First-principles data

Calculations on As_Sb in Cs₂AuSb in Cmcm (1-in-8 replacement) with MACE-MPA-0 (machine-learned potential) yield a substitution energy of 0.12 eV.

With r2SCAN meta-GGA, we obtain for Mn substituting for Sc (12-fold site) in Sc6MoAs2 in P-62m (1 in 18) a substitution energy of 0.64 eV.

With BEEF-vdW, we obtain for Mo_W in WIrO₆ in Fm3̄m (1-in-4 replacement) (remark: doubtful: it includes the strain energy of another functional's geometry) a substitution energy of 0.84 eV.

Calculations on N_O (4-fold site) in NaBiZr₂O₆ in R3 (1-in-18 replacement) with DFT-LDA (remark: doubtful: it includes the strain energy of another functional's geometry) yield a substitution energy of 5.49 eV.

Calculations on Br_At in PbAt₂ in C2/m (1-in-24 replacement) with rVV10 yield a substitution energy of -0.67 eV.

Calculations on Re substituting for Mn in MnAu2Al in P4/mmm (1 in 8) with TM (remark: not the ground state; doubtful: it includes the strain energy of another functional's geometry) yield a substitution energy of 1.76 eV.

Calculations on Al substituting for Ir in Cr3Ir in Pm-3n (1 in 8) with PET-OMat-S (machine-learned potential) yield a substitution energy of 0.11 eV.

With PET-MAD-S 1.6 (machine-learned potential), we obtain for Pd_Si in hexagonal tungsten disilicide in P6₂22 (1-in-18 replacement) a substitution energy of 0.43 eV.

Calculations on Al_Ga (site 2 of 4) in ordered GaP₀.₁₂₅As₀.₈₇₅ in R3 (1-in-16 replacement) with DFT-LDA yield a substitution energy of -0.28 eV.

Calculations on V substituting for Nb in Ti3NbGe8 in C222 (1 in 4) with r2SCAN+SOC (remark: doubtful: it includes the strain energy of another functional's geometry) yield a substitution energy of 0.69 eV.

With r2SCAN meta-GGA, we obtain for N_B (9-fold site) in ZrNbB₂ in C2 (1-in-14 replacement) a substitution energy of 1.01 eV.

With DFT-LDA, we obtain for Se_As in In₄PAsSb₂ in P3m1 (1-in-4 replacement) (remark: doubtful: it includes the strain energy of another functional's geometry) a substitution energy of -0.09 eV.

With DFT (PBEsol), we obtain for Ag substituting for Ni (site 1 of 2) in Hf2ZrNi2Si3 in C2/m (1 in 12) a substitution energy of 1.81 eV.

Calculations on P_As in In₃AlAsSb₃ in P3m1 (1-in-4 replacement) with DFT (PBEsol) yield a substitution energy of 0.15 eV.

Calculations on Pb_In (site 2 of 2) in In₂GaP₃ in P2₁ (1-in-8 replacement) with mBEEF (remark: doubtful: it includes the strain energy of another functional's geometry) yield a substitution energy of 1.63 eV.

Calculations on Cd_Hg (site 2 of 2) in Hg₂Zn₃Se₄Te in Cm (1-in-6 replacement) with PBEsol+D3(BJ) (remark: doubtful: it includes the strain energy of another functional's geometry) yield a substitution energy of -0.69 eV.

With DFT (PBEsol), we obtain for Ti_V in NaVO₂F₂ in P2₁ (1-in-4 replacement) a substitution energy of 0.52 eV.

With PET-OMat-S (machine-learned potential), we obtain for Au_Hg in HgS (mercuric sulfide) in P4₂/mnm (1-in-16 replacement) a substitution energy of 0.89 eV.

With r2SCAN+rVV10, we obtain for Ni_Ge in α-quartz germanium oxide in P3₁21 (1-in-9 replacement) a substitution energy of 5.03 eV.

Calculations on Hf_Nb (next to 3 C and 3 N) in Nb₂MoCN₂ in P3m1 (1-in-8 replacement) with r2SCAN meta-GGA yield a substitution energy of 0.04 eV.

Calculations on Pt substituting for Pd (site 2 of 2) in HfFePd6 in P63/mmc (1 in 24) with r2SCAN+rVV10 (remark: doubtful: it includes the strain energy of another functional's geometry) yield a substitution energy of -0.31 eV.

With HSE06+D3(BJ), we obtain for Se_As in AsP₃ in R3m (1-in-16 replacement) (remark: doubtful: it includes the strain energy of another functional's geometry) a substitution energy of 1.00 eV.

With HSE06 hybrid DFT, we obtain for Br_Se in Ga₂Se₂Te in I4₁md (1-in-16 replacement) (remark: doubtful: it includes the strain energy of another functional's geometry) a substitution energy of 1.79 eV.

Calculations on Cd_Zn in MnZnTi₂O₆ in R3 (1-in-4 replacement) with r2SCAN+rVV10 yield a substitution energy of 0.77 eV.

With HSE06+D3(BJ), we obtain for Hf substituting for Ta (site 1 of 2) in 6R-TaS2 in R3m (1 in 8) a substitution energy of -1.44 eV.

With DFT (PBEsol), we obtain for Li_V (12-fold site) in V₅Se₄ in I4/m (1-in-15 replacement) a substitution energy of 0.85 eV.

Calculations on Ca_Ba (10-fold site) in Ba₂GeBi₂ in C2/m (1-in-12 replacement) with r2SCAN meta-GGA yield a substitution energy of 0.85 eV.

With rMS-RPBEl, we obtain for In substituting for Sn (next to 4 Au and 2 Sb) in AuSn3Sb2 in I4/mmm (1 in 15) (remark: doubtful: it includes the strain energy of another functional's geometry) a substitution energy of 0.03 eV.

Calculations on Al substituting for Ga in Mg5GaSn in P4/mmm (1 in 8) with r2SCAN+SOC yield a substitution energy of 0.74 eV.

With AM05, we obtain for Hf substituting for Mo (site 4 of 5) in TiMo11 in C2/m (1 in 33) (remark: doubtful: it includes the strain energy of another functional's geometry) a substitution energy of 0.09 eV.

With HSE06 hybrid DFT, we obtain for Pb_Ga in Zr₂InGa₂ in P4/mbm (1-in-12 replacement) (remark: doubtful: it includes the strain energy of another functional's geometry) a substitution energy of 1.94 eV.

Calculations on In substituting for Ge (site 1 of 3) in Ca2Ir3NiGe4 in C222 (1 in 12) with MS2 (remark: doubtful: it includes the strain energy of another functional's geometry) yield a substitution energy of 0.79 eV.